Relaxed structures from a DFT study of Cd on In's site at the P core of the 30° Shockley partial in InP (F-43m)

They can include metastable forms and reference structures, such as a clean host or a free molecule. Learned potentials proposed many of the starting structures, and made any amorphous part.

The defect in the dipole's cell (CdIn287P288, charge -1), relaxed in r2SCAN:
576
Lattice="22.3452 -20.4671 0.9988 21.172 20.4671 -0.9253 0 0 16.707" pbc="T T T"
P 13.005 9.791 -0.411
In 27.547 7.218 -0.255
P 27.513 9.774 -0.254
In 15.433 10.629 -0.279
In 29.908 10.644 -0.337
P 17.89 6.381 -0.234
P 25.141 6.372 -0.197
In 20.306 7.221 -0.195
P 20.283 9.779 -0.208
In 22.696 10.626 -0.202
P 15.467 13.193 -0.25
P 22.699 13.183 -0.159
In 17.892 14.042 -0.171
In 25.106 14.035 -0.193
In 25.214 3.817 -0.138
P 17.967 16.6 -0.075
P 25.132 16.589 -0.106
In 20.391 17.469 -0.052
In 15.814 0.416 0.037
In 22.935 0.412 0.019
P 13.499 -0.501 0.127
In 27.996 -2.979 0.232
In 13.556 -3.017 0.311
P 32.976 -3.739 0.367
In 11.176 -6.556 0.493
In 32.95 -6.32 0.481
P 11.231 -4.048 0.512
P 8.738 -7.284 0.627
In 6.351 -3.003 0.747
In 35.417 -2.927 0.85
P 6.377 -0.444 0.899
In 4.054 0.471 1.008
P 42.964 -0.44 1.105
In 40.57 0.424 1.171
P 4.407 3.006 1.25
P 35.621 -0.395 1.282
In 6.868 3.827 1.302
P 6.923 6.387 1.421
In 35.926 3.887 1.52
P 35.969 6.437 1.561
In 9.362 7.206 1.608
P 9.962 -0.646 1.676
P 11.884 2.91 1.697
P 33.521 3.127 1.69
In 31.145 7.287 1.705
P 31.13 9.831 1.735
In 11.795 10.672 1.659
In 14.291 3.812 1.822
P 14.239 6.376 1.752
P 28.761 6.385 1.828
In 16.662 7.221 1.843
P 16.652 9.782 1.82
In 26.311 10.625 1.842
P 19.176 2.973 1.943
In 28.824 3.825 1.887
P 21.521 6.374 1.9
In 23.932 7.22 1.892
P 23.902 9.777 1.884
In 19.072 10.629 1.879
P 19.092 13.188 1.921
P 26.304 13.179 1.881
In 21.507 14.043 1.938
P 31.264 -0.453 1.977
P 26.425 2.969 1.954
In 21.587 3.818 1.962
P 21.567 16.601 2.034
In 23.979 17.468 2.007
P 24.175 -0.442 2.104
In 12.253 0.39 2.119
In 19.343 0.423 2.131
In 26.574 0.415 2.068
P 16.951 -0.429 2.181
P 19.531 -17.483 2.301
In 21.938 -16.62 2.252
P 22.007 -14.061 2.337
In 24.424 -13.211 2.341
In 21.993 -6.392 2.337
P 21.927 -3.838 2.259
In 17.098 -2.98 2.301
In 24.339 -2.993 2.266
In 33.509 0.661 2.333
In 17.2 -13.193 2.399
P 24.446 -10.652 2.371
P 17.202 -10.64 2.428
In 19.609 -9.793 2.376
In 26.868 -9.808 2.414
P 19.583 -7.238 2.357
P 26.857 -7.248 2.382
P 14.713 -3.863 2.418
P 29.232 -3.837 2.354
In 31.652 -2.95 2.391
In 14.755 -6.41 2.455
In 29.278 -6.395 2.457
In 9.965 -3.104 2.497
P 31.727 -10.682 2.558
In 12.375 -9.818 2.572
P 12.357 -7.272 2.616
P 34.164 -7.217 2.597
In 7.533 -6.437 2.723
In 36.598 -6.399 2.826
P 7.558 -3.89 2.787
In 7.828 0.416 2.824
P 36.66 -3.839 2.92
In 39.107 -3.009 3.02
P 2.967 -0.439 3.115
P 39.372 -0.459 3.241
In 0.583 0.436 3.17
In 36.981 0.374 3.352
P 8.131 2.925 3.381
P 37.098 2.959 3.573
In 10.595 3.716 3.724
P 10.582 6.306 3.719
In 34.774 7.268 3.668
In 32.379 3.986 3.807
P 32.344 6.514 3.797
In 12.999 7.207 3.823
P 13.005 9.784 3.767
In 29.926 10.658 3.836
P 17.884 6.37 3.945
In 27.555 7.236 3.918
P 27.524 9.792 3.921
In 15.43 10.634 3.898
P 15.455 13.198 3.927
P 15.52 2.965 3.956
P 30.035 2.968 3.963
In 17.945 3.81 4.017
In 25.214 3.822 4.035
P 25.15 6.379 3.977
In 20.302 7.218 3.983
P 20.285 9.778 3.968
In 22.699 10.631 3.975
P 22.715 13.191 4.016
In 17.881 14.04 4.011
In 25.125 14.051 3.983
In 30.122 0.388 4.105
P 22.812 2.97 4.058
P 17.945 16.598 4.115
P 25.191 16.612 4.068
In 20.366 17.463 4.131
P 27.732 -0.451 4.194
P 20.586 -0.439 4.203
In 15.655 0.417 4.227
In 22.976 0.418 4.185
P 23.13 -17.473 4.34
In 25.553 -16.612 4.343
In 20.72 -2.99 4.344
In 18.318 -16.63 4.398
P 25.629 -14.054 4.435
In 20.797 -13.21 4.431
P 23.208 -7.243 4.434
P 18.321 -3.843 4.38
P 25.564 -3.846 4.374
In 27.982 -2.993 4.416
P 13.219 -0.439 4.364
P 18.389 -14.067 4.475
In 28.057 -13.211 4.499
P 20.813 -10.65 4.463
P 28.092 -10.646 4.515
In 16.003 -9.804 4.531
In 23.227 -9.801 4.456
P 15.979 -7.256 4.525
In 18.378 -6.395 4.45
In 25.627 -6.402 4.459
P 32.99 -3.728 4.541
In 13.48 -2.986 4.477
P 13.602 -10.657 4.627
In 30.52 -9.795 4.625
P 30.533 -7.22 4.565
In 11.118 -6.36 4.68
In 32.953 -6.312 4.656
P 11.062 -3.775 4.705
P 8.734 -7.258 4.803
In 6.437 -3 4.915
In 35.458 -2.97 5.02
P 6.731 -0.44 5.015
In 4.292 0.428 5.147
In 33.595 0.653 5.131
P 42.881 -0.444 5.3
In 40.492 0.427 5.376
P 4.446 2.984 5.415
P 35.841 -0.471 5.485
In 6.888 3.815 5.463
P 6.933 6.38 5.583
In 35.952 3.895 5.68
P 35.978 6.443 5.745
In 9.367 7.203 5.777
In 11.795 10.673 5.834
P 11.837 2.886 5.914
P 33.565 3.104 5.864
P 14.227 6.356 5.937
In 31.139 7.298 5.904
P 31.128 9.841 5.917
In 14.271 3.787 6.021
In 28.813 3.832 6.029
P 28.756 6.391 6.001
In 16.654 7.212 6.02
P 16.648 9.775 5.993
In 26.311 10.621 6.019
P 19.188 2.974 6.119
P 26.417 2.971 6.128
In 21.598 3.818 6.139
P 21.525 6.375 6.075
In 23.936 7.22 6.065
P 23.902 9.776 6.06
In 19.07 10.624 6.054
P 19.095 13.184 6.092
P 26.301 13.175 6.064
In 21.51 14.043 6.11
P 31.47 -0.381 6.18
P 21.576 16.602 6.198
In 23.987 17.478 6.165
P 16.971 -0.439 6.274
P 24.151 -0.446 6.298
In 19.362 0.422 6.262
In 26.539 0.416 6.269
In 21.923 -16.616 6.433
P 21.927 -3.84 6.447
In 24.338 -2.996 6.449
P 19.512 -17.481 6.478
P 22 -14.057 6.515
In 24.415 -13.199 6.52
P 24.446 -10.641 6.548
P 19.583 -7.239 6.544
In 21.994 -6.394 6.52
P 14.712 -3.861 6.537
P 29.259 -3.812 6.527
In 17.102 -2.989 6.454
In 17.209 -13.192 6.577
P 17.206 -10.64 6.615
In 19.612 -9.793 6.558
In 26.869 -9.797 6.594
P 26.866 -7.235 6.559
In 14.761 -6.413 6.609
In 29.29 -6.375 6.632
In 31.681 -2.905 6.567
In 12.106 0.399 6.551
P 31.728 -10.686 6.73
In 12.377 -9.824 6.709
P 12.362 -7.278 6.708
P 34.161 -7.218 6.773
In 7.53 -6.449 6.913
In 9.933 -3.102 6.931
In 36.595 -6.403 7.016
P 7.53 -3.903 7.008
P 36.647 -3.845 7.128
In 39.086 -2.995 7.21
P 3.006 -0.427 7.202
In 7.685 0.446 7.244
In 0.612 0.436 7.285
P 39.311 -0.442 7.466
In 36.919 0.453 7.607
P 8.093 2.968 7.581
P 9.936 -0.628 7.747
P 37.099 3.008 7.764
In 34.761 7.283 7.845
In 10.57 3.74 7.941
P 10.574 6.324 7.898
P 13.005 9.79 7.942
In 32.364 3.904 7.954
P 32.353 6.458 7.964
In 12.996 7.214 8.005
In 29.91 10.646 8.017
P 15.553 2.973 8.133
P 29.998 3.002 8.128
P 17.893 6.386 8.121
In 27.549 7.22 8.099
P 20.285 9.782 8.146
P 27.515 9.776 8.1
In 15.434 10.629 8.075
P 15.467 13.192 8.103
In 30.177 0.454 8.21
P 22.811 2.967 8.24
In 17.964 3.832 8.191
In 25.216 3.818 8.216
P 25.143 6.374 8.157
In 20.311 7.225 8.159
In 22.698 10.628 8.152
P 22.702 13.185 8.194
In 17.892 14.041 8.183
In 25.109 14.038 8.161
P 25.135 16.593 8.247
P 27.784 -0.433 8.342
P 17.967 16.599 8.279
In 20.391 17.469 8.303
P 20.54 -0.433 8.386
In 15.861 0.437 8.381
In 22.941 0.413 8.372
P 23.139 -17.474 8.504
In 25.563 -16.615 8.502
In 20.701 -2.985 8.521
P 13.524 -0.481 8.473
In 18.33 -16.62 8.586
P 25.632 -14.056 8.6
In 20.801 -13.205 8.613
P 20.82 -10.647 8.642
In 23.233 -9.797 8.636
P 23.216 -7.24 8.612
In 18.363 -6.389 8.629
In 25.634 -6.394 8.636
P 18.297 -3.834 8.558
P 25.577 -3.838 8.551
In 27.996 -2.978 8.586
P 18.394 -14.06 8.657
In 28.062 -13.222 8.666
P 28.092 -10.655 8.688
In 15.987 -9.796 8.707
P 15.958 -7.243 8.703
P 30.528 -7.223 8.74
P 32.976 -3.739 8.72
In 13.556 -3.033 8.651
P 13.575 -10.628 8.807
In 30.517 -9.797 8.797
In 11.181 -6.561 8.849
In 32.949 -6.319 8.833
P 11.23 -4.047 8.865
P 8.74 -7.281 8.982
In 6.355 -3.002 9.104
In 35.417 -2.927 9.203
P 6.402 -0.44 9.245
In 4.069 0.469 9.359
P 42.964 -0.44 9.461
In 40.57 0.424 9.525
P 35.62 -0.395 9.635
P 4.411 3.006 9.601
In 6.867 3.833 9.665
P 6.923 6.393 9.771
In 35.926 3.886 9.875
P 35.97 6.438 9.916
P 9.992 -0.631 9.99
P 33.521 3.127 10.044
In 9.361 7.217 9.958
In 11.796 10.676 10.012
P 11.89 2.917 10.064
P 14.243 6.382 10.11
In 31.146 7.289 10.059
P 31.131 9.834 10.089
In 14.298 3.819 10.193
In 28.825 3.827 10.241
P 28.762 6.387 10.182
In 16.666 7.225 10.201
In 23.935 7.224 10.246
P 16.654 9.786 10.174
P 23.905 9.78 10.237
In 19.074 10.631 10.233
In 26.314 10.629 10.196
P 26.309 13.185 10.235
P 31.264 -0.452 10.33
P 19.183 2.976 10.302
P 26.426 2.97 10.309
In 21.593 3.821 10.318
P 21.525 6.377 10.254
P 19.094 13.191 10.274
In 21.509 14.045 10.292
In 26.574 0.416 10.423
P 21.57 16.603 10.387
In 23.983 17.47 10.362
P 16.957 -0.425 10.528
P 24.175 -0.441 10.46
In 12.278 0.401 10.499
In 19.349 0.426 10.479
In 21.938 -16.619 10.607
P 21.928 -3.837 10.616
In 17.099 -2.978 10.65
In 24.34 -2.992 10.621
P 19.531 -17.483 10.655
P 22.007 -14.061 10.691
In 24.424 -13.211 10.696
P 24.446 -10.651 10.726
In 19.61 -9.792 10.731
P 19.583 -7.238 10.713
P 26.857 -7.247 10.737
In 21.994 -6.391 10.692
P 29.232 -3.837 10.708
In 31.653 -2.95 10.745
In 33.508 0.661 10.687
In 17.201 -13.193 10.754
P 17.203 -10.64 10.784
In 26.868 -9.807 10.769
In 14.754 -6.403 10.803
In 29.279 -6.394 10.81
P 14.711 -3.854 10.764
P 31.726 -10.674 10.905
In 12.375 -9.811 10.928
P 34.164 -7.215 10.949
In 9.975 -3.09 10.854
P 12.356 -7.263 10.976
In 7.539 -6.429 11.079
P 7.568 -3.88 11.14
In 36.599 -6.398 11.179
In 7.844 0.436 11.173
P 36.66 -3.838 11.273
In 39.107 -3.008 11.373
P 2.979 -0.437 11.465
In 0.591 0.435 11.521
P 39.37 -0.459 11.595
In 36.98 0.374 11.706
P 8.148 2.941 11.729
P 37.099 2.959 11.927
In 34.774 7.271 12.021
In 10.617 3.745 12.107
P 10.581 6.331 12.061
P 13.007 9.793 12.119
In 32.379 3.987 12.16
P 32.344 6.515 12.151
In 13.001 7.217 12.182
In 29.928 10.665 12.19
P 15.524 2.969 12.316
P 30.035 2.968 12.317
P 17.888 6.375 12.3
P 25.151 6.38 12.331
In 20.305 7.221 12.337
In 27.556 7.239 12.271
P 20.288 9.781 12.322
P 27.526 9.794 12.275
In 15.432 10.638 12.252
In 22.701 10.634 12.329
P 15.457 13.203 12.281
In 25.128 14.054 12.338
P 22.813 2.971 12.414
In 17.941 3.814 12.374
In 25.214 3.823 12.389
P 22.718 13.194 12.37
In 17.883 14.042 12.365
P 25.197 16.615 12.421
P 27.732 -0.451 12.549
In 22.971 0.418 12.54
In 30.122 0.388 12.459
P 17.946 16.6 12.468
In 20.368 17.464 12.484
P 20.579 -0.436 12.559
In 15.64 0.413 12.571
P 23.133 -17.473 12.693
In 25.556 -16.613 12.698
P 18.314 -3.838 12.734
P 25.563 -3.846 12.729
In 20.714 -2.987 12.698
P 13.232 -0.416 12.708
In 18.318 -16.629 12.752
P 18.39 -14.066 12.829
P 25.632 -14.055 12.788
In 20.798 -13.209 12.785
P 20.813 -10.649 12.818
In 23.228 -9.8 12.81
P 23.208 -7.243 12.789
In 18.375 -6.39 12.803
In 25.627 -6.402 12.814
In 27.982 -2.993 12.77
In 13.48 -2.943 12.821
In 28.06 -13.212 12.855
P 28.093 -10.647 12.869
In 16.002 -9.796 12.883
P 15.975 -7.248 12.876
P 30.534 -7.219 12.918
P 32.991 -3.727 12.894
P 13.602 -10.654 12.981
In 30.521 -9.794 12.979
In 11.117 -6.331 13.039
In 32.954 -6.311 13.009
P 11.062 -3.745 13.071
P 8.738 -7.251 13.158
In 6.444 -2.994 13.273
In 35.458 -2.969 13.374
P 6.747 -0.436 13.366
In 4.306 0.428 13.5
In 33.595 0.654 13.485
P 42.884 -0.443 13.649
In 40.495 0.428 13.728
P 35.841 -0.471 13.839
P 4.449 2.984 13.767
In 6.896 3.807 13.821
P 6.938 6.375 13.936
In 35.952 3.895 14.033
P 35.978 6.444 14.097
In 9.372 7.206 14.132
P 11.824 2.89 14.234
P 33.565 3.104 14.217
In 11.796 10.675 14.188
P 14.232 6.363 14.288
In 31.139 7.3 14.257
P 16.651 9.78 14.347
P 31.128 9.842 14.27
In 14.227 3.787 14.364
In 28.813 3.832 14.383
P 21.525 6.374 14.429
P 28.756 6.391 14.354
In 16.653 7.216 14.374
In 23.935 7.219 14.419
P 23.902 9.775 14.414
In 19.071 10.627 14.408
In 26.31 10.621 14.372
P 19.097 13.186 14.446
P 26.3 13.174 14.418
P 31.47 -0.381 14.534
P 19.185 2.974 14.474
P 26.416 2.97 14.482
In 21.593 3.818 14.493
In 21.511 14.045 14.463
In 23.989 17.479 14.519
P 16.956 -0.432 14.631
In 19.345 0.421 14.619
In 26.536 0.416 14.623
P 21.577 16.603 14.551
P 24.148 -0.446 14.652
P 19.514 -17.481 14.831
In 21.924 -16.616 14.785
P 21.923 -3.838 14.801
In 17.086 -2.981 14.807
In 24.334 -2.995 14.803
P 22.002 -14.058 14.868
In 17.208 -13.189 14.931
In 24.418 -13.2 14.873
P 24.448 -10.642 14.901
In 19.611 -9.79 14.911
In 26.871 -9.798 14.948
P 19.58 -7.236 14.897
P 26.867 -7.236 14.913
In 21.991 -6.393 14.873
P 14.698 -3.85 14.888
P 29.259 -3.814 14.881
In 31.682 -2.905 14.921
Cd 12.091 0.41 14.899
P 17.204 -10.636 14.968
In 14.755 -6.397 14.96
In 29.291 -6.377 14.987
P 31.729 -10.682 15.084
In 12.375 -9.817 15.061
P 12.359 -7.271 15.06
P 34.162 -7.216 15.127
In 7.529 -6.445 15.266
In 9.926 -3.051 15.308
In 36.596 -6.402 15.37
P 7.534 -3.904 15.363
P 36.648 -3.844 15.481
In 39.087 -2.994 15.563
P 3.007 -0.426 15.551
In 0.613 0.436 15.636
In 7.697 0.42 15.617
P 39.312 -0.442 15.818
P 8.091 2.955 15.936
In 36.92 0.453 15.961
P 9.939 -0.607 16.148
P 37.1 3.008 16.117
In 10.575 3.733 16.25
In 34.761 7.283 16.197
In 32.364 3.904 16.308
P 10.572 6.324 16.255
P 32.352 6.458 16.317
In 12.992 7.213 16.351
P 15.537 2.961 16.473
P 29.998 3.001 16.482
In 17.943 3.823 16.54
In 30.177 0.454 16.563
P 22.808 2.966 16.593
P 20.533 -0.433 16.741
P 27.784 -0.434 16.694
P 23.14 -17.475 16.857
In 18.331 -16.619 16.938
In 25.565 -16.616 16.854
P 18.289 -3.831 16.91
P 25.577 -3.838 16.903
In 20.694 -2.984 16.875
P 18.394 -14.059 17.009
P 25.635 -14.057 16.953
In 20.801 -13.205 16.965
In 28.067 -13.226 17.018
P 28.094 -10.658 17.042
P 20.819 -10.647 16.994
In 23.233 -9.798 16.989
P 23.215 -7.24 16.964
In 18.359 -6.386 16.982
In 25.634 -6.395 16.989
In 15.984 -9.792 17.059
P 15.953 -7.238 17.054
P 30.529 -7.226 17.095
P 13.574 -10.628 17.157
In 30.52 -9.801 17.153
